1. D022 Al₃Nb: LDA average DOS within approximately ±0.2 eV of the Fermi level 0.158 states/eV per atom, mean magnitude of the group velocity on the Fermi surface 2.955 10⁵ m/s
2. hcp Re, at 7.5 GPa: optB88-vdW average DOS within approximately ±0.2 eV of the Fermi level 0.805 states/eV per atom, direction-averaged Drude plasma frequency 7.758 eV, Drude plasma frequency for light polarized in the basal plane 7.141 eV, ħω_p,c 8.864 eV, orientationally averaged ρλ figure of merit 5.753 10⁻¹⁶ Ω m², (ρλ)_ab 6.754 10⁻¹⁶ Ω m²